orthorhombic HfSc2Ga4 (Immm) / SevenNet-0 (machine-learned potential) / heat of formation -0.54 eV/atom
PtTeSe (P-3m1) / r²SCAN+D3(BJ) / heat of formation -0.40 eV/atom
trigonal PbGe2SSe2 (P3m1) / SOGGA11 / heat of formation -0.24 eV/atom
tetragonal GdCoGe3 (I4mm) / HSE06 / heat of formation -0.44 eV/atom